Simulation summary

- Ir$_4$Ni$_2$WHf in #38: r2SCAN magnetic moment 0.17 μB/atom